{"formula": "Ba3Ti2SnO9", "sg": "Pmm2, #25", "case": "ε = +1.6% along [100], all other strain components zero", "xc": "rigid-ion Morse (force field)", "remark": "doubtful", "elastic strain energy [meV atom⁻¹]": 2.402, "stress along the uniaxial loading direction (positive for tension) [GPa]": 3.539}